DFT results

aluminum (111) surface, bare before adsorption, with 14.5 × 10¹⁴ Br atoms/cm² adsorbed (periodic surface cell, 0.83 nm² in area) was studied in r²SCAN+rVV10 (remark: a rebuilt layer, which a real surface needn't reach), where its Q_Bader (mean, before modification) of surface Al that ends up bonded to 1 added Br equals 0.01 e, its mean Bader charge of surface Al bonded to 1 added Br, after modification equals 0.34 e, its ⟨d(Al–Al)⟩ of the intact back bonds before modification for surface Al bonded to 1 of the added Br atoms equals 2.836 Å and its average backbond length to Al after the modification for surface Al bound to 1 of the added Br (intact backbonds only) equals 2.853 Å.
The etch step (*N)2SiF2 + COF2(g) → (*N)SiF3 + *N(COF) (COF2 breaking the Si-N back bond; once the site has reacted with 1 HF) on amorphous Si3N4 with 4.3 F and 4.3 NH per nm² (at the Si that starts bonded to F at 1.58, F at 1.58, N at 1.72 and N at 1.74 Å, whose 1.72 Å bond breaks, 1.16 nm² cell) was studied in r²SCAN+rVV10 (remark: one patch of a glass that a learned potential made; one site of one small amorphous model; the surface is metastable, as it has a lower form), where its computed gap between the highest occupied and lowest unoccupied levels of the thin slab before reaction, including surface states equals 4.18 eV.
Within optB88-vdW//rev-vdW-DF2, the MoSi2(112) surface reaction MoF6* → MoF5* + F* (tetragonal structure, Si-terminated slab, 16.9 at./nm² of preadsorbed Si) (slab area 1.24 × 10⁻¹⁴ cm² per cell) (remark: the same calculation in rev-vdW-DF2 missed its lab check on clean surfaces' barriers; the layer rearranges into a lower form than its reference; the layer has a lower arrangement that the search missed; the surface itself rearranges; counts from the reactant's rearranged layer; only an estimate, as no saddle converged; further bonds break past the saddle) is found to have a forward activation barrier from the adsorbed reactant of 0.07 eV.
Within r²SCAN+rVV10, perovskite-phase SrTiO3 with Zn occupying 1 of the Ti sites and La occupying 2 of the Sr sites in 8 formula units (space group P1, fully optimized lattice, most stable atomic arrangement found) (remark: not checked against measurements) is found to have an effective coordination number (ECN) of lanthanum of 10.1, a maximum displacement d_max of La from its ideal site of 0.16 Å, a mean Ti–X distance (X = bonded atom) of 1.946 Å, a min. Ti bond length of 1.858 Å, an effective coordination number (ECN) of titanium of 5.8 and a maximum displacement d_max of Ti from its ideal site of 0.09 Å.
Within ωB97X-D3(BJ), gaseous Ni(acac)2 (name: bis(acetylacetonato)nickel) (remark: a ground state's spin is unsure) is found to have a net Hirshfeld charge on the Ni atom of 0.29 e and a Hirshfeld charge on each acetylacetonato ligand of -0.15 e.
the gas-phase reaction Ru(EtCp)Me(CO)2 → Ru(EtCp)(CO)2 + Me was studied in a collision-limit estimate on r²SCAN-D4//PBE0-D3(BJ) (remark: not checked against measurements), where its common logarithm of an upper bound on the high-pressure-limit rate constant in s⁻¹ at 200 °C equals -5.0, its common logarithm of an upper bound on the high-pressure-limit rate constant in s⁻¹ at 300 °C equals -0.9 and its common logarithm of an upper bound on the high-pressure-limit rate constant in s⁻¹ at 400 °C equals 2.0.
Within r²SCAN, W_Ta in B-Ta2O5 is found to have a Bader charge on W for defect charge state q = +1 of 3.17 e, a Bader charge on W for defect charge state q = 0 of 2.90 e, a Bader charge on W for defect charge state q = -1 of 2.67 e, a Bader charge on W for defect charge state q = -2 of 2.41 e and a Bader charge on W for defect charge state q = -3 of 2.26 e.
Within rev-vdW-DF2, AlF2I* dissociation to AlFI* + F* on the RhAl(110) surface exposing both Al and Rh (remark: this method missed its lab check; a pose with a barely broken bond is lower) is found to have a forward activation barrier from the adsorbed reactant of 0.60 eV.
adsorbed NH3 on a molybdenum (110) surface already covered with 1.1 ethylbenzene molecules per square nanometer (1.75 nm² cell, PhEt: ethylbenzene) was studied in RPBE//rev-vdW-DF2 (remark: the same calculation in rev-vdW-DF2 missed its lab check on clean surfaces; the clean surface's cell may differ in width), where its ΔΔE_ads vs. clean surface (positive = weaker binding) equals 0.10 eV.
Within PBEsol ΔSCF on r²SCAN+rVV10 geometries, a Cl atom (bonded to Al; one of 3 alike) of intact adsorbed AlCl3 on Si(100)-(2×1), with one Cl on each dimer atom (coverage 0.85 per nm²) (remark: its lab check passed, but had no case like this) is found to have an EB(Cl 2p3/2) (adsorbate-free surface E_vac = 0, calibrated to one experimental line) of 204.14 eV.
Within ωB97M-V//r²SCAN+rVV10, the reaction Hf(hfac)3* + F* → Hf vacancy + HfF(hfac)3(g) at a top Hf atom (originally bonded to 5 F and 1 O) on a-HfO2 surface, F surface density 6.7 nm⁻² (periodic surface cell, 1.19 nm² in area) (remark: not checked against measurements; a state may be metastable; crowded by its periodic images; one patch of a glass that a learned potential made; the surface is metastable, as it has a lower form) is found to have an energy cost of releasing the etch product from the surface into the gas phase of 4.67 eV.
Within PBEsol on rescaled r²SCAN geometries, a self-supporting film (orientation (111), thickness 1.24 nm) of NiSi2 in Fm-3m (12-atomic-layer slab, both surfaces Si-terminated, unrelaxed spacing of 0.78 Å to the subsurface Ni layer, ordered H adlayer (8 atoms/nm²) on the top surface, T = 300 K, transport along [10-1]) (remark: not checked against measurements) is found to have a ballistic electrical conductance per unit transverse length of 8.00 G₀/nm, an area-specific ballistic conductance G_bal/A of 0.498 ×10¹⁵ S/m², a ballistic G/A as a fraction of the bulk value of 0.853, a fraction of bulk conductivity at the same constant scattering time of 0.795 and a G_bal/G_bal,clean along the same crystal direction of 0.955.
Within r²SCAN, Bi-doped Si3Ge (P-4m2, 1.5×10²¹ cm⁻³, 12.5% of Ge sites substituted) (ordered-alloy model without spin-orbit coupling, periodic arrangement of neutral dopant atoms, undoped bulk r2SCAN cell dimensions) (remark: the same calculation in HSE06 missed its lab check) is found to have a computed energy gap change of the dopant-free host with an equal number of excess electrons in a homogeneous neutralizing background of -0.006 eV.
Within rev-vdW-DF2, AlF3 on the (0001) surface of ruthenium is found to have a change in zero-point energy upon adsorption of 0.02 eV, a net QTAIM charge on the adsorbate of -0.11 e, a ΔΦ (after minus before adsorption) at one adsorbate per 1.02 nm² of 0.76 eV and a wavenumber of the stiffest harmonic adsorbate mode of 826 cm^-1.
a free-standing (100) film of 8 cation layers cut from tetragonal (P42/nmc) Hf0.5Zr0.5O2 (indexed on a 3.6 × 3.6 × 5.2 Å cell, Hf and Zr in alternate planes, with 2 × (O replaced by 2 F) on each face per 37 Å² cell) was studied in one-shot HSE06 on r²SCAN+rVV10 orbitals and geometries (remark: not checked against measurements; it may have no barrier to the lower form; only metastable; the k-mesh can miss a band edge), where its E_vac − E_VBM averaged over both surfaces equals 10.62 eV, its electron affinity averaged over both surfaces equals 4.42 eV and its computed band gap Eg (counting any surface states) equals 6.20 eV.
HfO2:Si (Pca2₁, Si on 3.12% of cation sites) (zero stress, one Hf31SiO64 SQS supercell, coherent switching, oxygen moving across the cation planes, Pbcm pathway) was studied in LDA (remark: not checked against measurements), where its energy barrier for polarization reversal equals 170.1 meV per formula unit, its energy difference between the reversed and initial states at fixed dopant positions equals 0.1 meV per formula unit and its half the switched polarization along c equals 72.1 μC cm⁻².